tetragonal SrMg<sub>2</sub>InGa (space group I4mm); r²SCAN; ε″ (interband, 0.5 eV) 26; ε″ (interband, 0.75 eV) 15; ε″ (interband, 1 eV) 13; ε″ (interband, 1.25 eV) 11; ε″ (interband, 1.5 eV) 21; ε″ (interband, 2 eV) 20
Ag2 Ce1 F8 Zn1 (space group P-1); r²SCAN; effective mass of electrons 17.00 mₑ